| formula | symmetry | system | method | calculated VBM–CBM gap [eV] | experimental value |
|---|---|---|---|---|---|
| rhombohedral MnRh<sub>2</sub>In intermetallic | R-3m, rhombohedral | - | HSE06 | 0.00 | - |
| ZnSe | R3m | -2% biaxial strain in the (0001) plane | LC-ωPBE | 7.25 | unstrained ZnSe (cubic, F-43m): band gap = 2.6 eV |
| L21 MnFe<sub>2</sub>Si | - | -1.6% equibiaxial strain in (110) | PBEsol+SOC | 0.00 | - |
| tetragonal beryllium zinc telluride (BeZn<sub>3</sub>Te<sub>4</sub>) | I-42m, tetragonal | (001) in-plane biaxial strain of +2%, no out-of-plane cell relaxation | WC | 1.56 | - |
| orthorhombic TaNbGe<sub>2</sub>Si<sub>2</sub> | Amm2, orthorhombic | - | mBEEF | 0.00 | - |
| Sr4ZnCdAs4 | Cm | on the lattice of Ca4ZnCdAs4 | PBEsol0 | 1.94 | - |
| Ti4AgZn | P4/mmm | - | PBEsol+DMFT | 0.00 | - |
| tetragonal gold zinc tin sulfide (Au<sub>2</sub>ZnSnS<sub>4</sub>) | I-42m, tetragonal | - | N12-SX | 0.35 | - |